Calculated properties

At the r²SCAN level, the (010) surface of V4Cr3 in Cm (5.8 Å film) shows a work function φ of 4.03 eV.